Calculated properties

SrPtZn (space group P4/nmm); r2SCAN meta-GGA; shortest Pt–Zn distance: 2.60 Å; shortest Sr–Pt distance: 3.25 Å
LiAgHfSe3 (space group P21/m); r2SCAN meta-GGA; shortest Ag–Se distance: 2.54 Å; shortest Hf–Se distance: 2.62 Å; shortest Li–Se distance: 2.69 Å
Rb₇N₁₂Cl (space group No. 148); r2SCAN meta-GGA; N–N nearest-neighbor distance: 1.17 Å; shortest Rb–N distance: 2.95 Å; shortest Rb–Cl distance: 3.34 Å
Rb₂PaI₅Cl (space group No. 107); r2SCAN+rVV10; shortest Pa–Cl distance: 2.59 Å; shortest Pa–I distance: 2.99 Å; shortest Rb–I distance: 4.03 Å
CdB₁₂H₁₂ (space group No. 9); r2SCAN+rVV10; shortest B–H distance: 1.18 Å; shortest Cd–H distance: 2.02 Å
Ni₃PdN (space group No. 65); r2SCAN meta-GGA; shortest Ni–N distance: 1.85 Å; shortest Ni–Pd distance: 2.65 Å
ZnIn₂Po₄ (space group No. 82); r2SCAN+rVV10; shortest Zn–Po distance: 2.74 Å; shortest In–Po distance: 2.90 Å
TiWB₂ (space group No. 38); r2SCAN meta-GGA; B–B nearest-neighbor distance: 1.84 Å; shortest Ti–B distance: 2.32 Å; shortest W–B distance: 2.32 Å
antifluorite K2ReBr6 (space group Fm-3m); r2SCAN+rVV10; shortest Re–Br distance: 2.51 Å; shortest K–Br distance: 3.64 Å
RbPbCuS2 (space group P2/c); r2SCAN+rVV10; shortest Cu–S distance: 2.14 Å; shortest Pb–S distance: 2.75 Å; shortest Rb–S distance: 3.36 Å
Rb₂TcH₉ (space group No. 189); r2SCAN meta-GGA; shortest Tc–H distance: 1.65 Å; shortest Rb–H distance: 2.81 Å
Fe2Pd3Cu (space group P4/mmm); r2SCAN meta-GGA; shortest Pd–Cu distance: 2.63 Å; shortest Fe–Pd distance: 2.64 Å
YTaFe₄ (space group No. 216); r2SCAN meta-GGA; Fe–Fe nearest-neighbor distance: 2.51 Å; shortest Ta–Fe distance: 2.95 Å; shortest Y–Fe distance: 2.95 Å
Y₂Co₂Ag (space group No. 127); r2SCAN meta-GGA; Co–Co nearest-neighbor distance: 2.27 Å; shortest Y–Co distance: 2.84 Å; shortest Co–Ag distance: 2.96 Å
CrFeAs (space group No. 189); r2SCAN meta-GGA; shortest Fe–As distance: 2.42 Å; shortest Cr–As distance: 2.58 Å
RbK₂(CO₃)₂ (space group No. 166); r2SCAN meta-GGA; shortest C–O distance: 1.28 Å; shortest K–O distance: 2.85 Å; shortest Rb–O distance: 2.85 Å